DFT results

Al3GaO8Rb4 [P-4m2]
functional: SevenNet-0+D3(BJ) (machine-learned potential)
formation enthalpy: -2.4 eV/atom

MoO9TeW [P3m1]
functional: DFT-r2SCAN
remark: doubtful: it includes the strain energy of another functional's geometry
formation enthalpy: -1.7 eV/atom

Ag2BiK4Sb [Amm2]
functional: PET-MAD-S 1.6 (machine-learned potential)
formation enthalpy: -0.5 eV/atom

rock-salt NZr [Fm-3m]
functional: r²SCAN+SOC
formation enthalpy: -1.9 eV/atom
lab value: formation enthalpy = -366 kJ/mol (cubic)

LiNaNbO6Ta [R3]
functional: MS2
remark: doubtful: it includes the strain energy of another functional's geometry
formation enthalpy: -2.6 eV/atom

S3Se2Zn5 [R3m]
functional: DFT-PBEsol
formation enthalpy: -0.8 eV/atom

AlB2P2As [P3m1]
functional: DFT-PBEsol
formation enthalpy: -0.1 eV/atom

Cd4S4SeZn [Cm]
functional: PET-MAD-S 1.6 (machine-learned potential)
formation enthalpy: -0.8 eV/atom

cubic KBH4 [F-43m]
functional: DFT-r2SCAN
remark: doubtful: it includes the strain energy of another functional's geometry
formation enthalpy: -0.4 eV/atom
lab value: formation enthalpy = -227 kJ/mol (cubic, 298 K)

N3NaSi2 [Cmc2_1]
functional: DFT-PBEsol
formation enthalpy: -1.2 eV/atom

CaCd2Sb2 [P-3m1]
functional: optB86b-vdW
remark: doubtful: it includes the strain energy of another functional's geometry
formation enthalpy: -0.5 eV/atom

Ag2Bi2Cl4STe [Amm2]
functional: SevenNet-l3i5+D3(BJ) (machine-learned potential)
formation enthalpy: -0.7 eV/atom

scheelite-type GeHfO4
functional: MACE-MPA-0 (machine-learned potential)
formation enthalpy: -2.8 eV/atom

Sn3GeSe8 [P2/m]
functional: PBE+D3(BJ)
formation enthalpy: -0.3 eV/atom

Mo4SSe7 [R3m]
functional: DFT (LDA)
remark: doubtful: it includes the strain energy of another functional's geometry
formation enthalpy: -0.7 eV/atom

GeMnSn [P4/nmm]
functional: SevenNet-0 (machine-learned potential)
remark: not the ground state
formation enthalpy: 0.0 eV/atom